DFT results

Calculations on a neutral Sb-on-In antisite defect (next to 1 As and 3 Sb) in ordered InAs₀.₅Sb₀.₅ [P3m1] (pure-element reservoirs, 36-atom supercell) with DFT (PBEsol) (remark: doubtful) yield a defect formation energy of 1.31 eV.